{"formula": "tetragonal Rh4Pt5", "sg": "I4/mmm, No. 139", "xc": "mBEEF", "DOS within ~0.4 eV of E_F [states/eV per atom]": 1.460}
{"formula": "orthorhombic Hf4Zr3Ti", "sg": "Pmn2_1, No. 31", "xc": "r2SCAN", "DOS within ~0.4 eV of E_F [states/eV per atom]": 0.954}
{"formula": "Cd3La4Ge", "sg": "P4/mmm", "xc": "r2SCAN", "DOS within ~0.4 eV of E_F [states/eV per atom]": 0.903}
{"formula": "hexagonal Nb2BGe", "sg": "P6_3/mmc, No. 194", "case": "neutral Ge vacancy defect (Vac_Ge), periodic cell with 32 atoms", "xc": "rMS-RPBEl", "remark": "doubtful", "DOS within ~0.4 eV of E_F [states/eV per atom]": 0.513}
{"formula": "orthorhombic Nb13Au3", "sg": "Amm2, No. 38", "case": "neutral Au vacancy defect (Vac_Au) (next to 3 Au and 11 Nb), periodic cell with 32 atoms", "xc": "r2SCAN", "DOS within ~0.4 eV of E_F [states/eV per atom]": 0.876}
{"formula": "trigonal YbAl2Si2", "sg": "P-3m1, No. 164", "xc": "r2SCAN+SOC", "remark": "doubtful: the average over energy may be far from the value at the Fermi level itself, and can even change the other way", "DOS within ~0.4 eV of E_F [states/eV per atom]": 2.084}
{"formula": "tetragonal VPd4Ni3Ge4", "sg": "P-4m2, No. 115", "xc": "PBEsol", "DOS within ~0.4 eV of E_F [states/eV per atom]": 0.524, "DOS spin polarization near E_F [%]": -6.57, "largest atomic spin magnetic moment [μ_B]": 1.138}
{"formula": "Mg2Pt3Pd8", "sg": "P-1", "xc": "rev-vdW-DF2", "DOS within ~0.4 eV of E_F [states/eV per atom]": 1.087}
{"formula": "orthorhombic Y3AlC3", "sg": "Pmma, No. 51", "case": "Ga on the Al site (Ga_Al), 1/4 substitution", "xc": "SOGGA", "DOS within ~0.4 eV of E_F [states/eV per atom]": 0.317}
{"formula": "trigonal MoN", "sg": "P31c, No. 159", "xc": "optB88-vdW", "DOS within ~0.4 eV of E_F [states/eV per atom]": 0.389}
{"formula": "rhombohedral Ti4CrCN4", "sg": "R3m, No. 160", "case": "neutral C vacancy defect (Vac_C), periodic cell with 40 atoms", "xc": "r2SCAN+rVV10", "DOS within ~0.4 eV of E_F [states/eV per atom]": 0.360, "DOS spin polarization near E_F [%]": -2.65, "net spin magnetization integrated over the cell [μ_B]": 9.342, "largest atomic spin magnetic moment [μ_B]": 2.433}
{"formula": "cubic RuZn6", "sg": "Fm-3m, No. 225", "case": "In on the Zn site (In_Zn), 1/24 substitution", "xc": "HSEsol", "DOS within ~0.4 eV of E_F [states/eV per atom]": 0.299}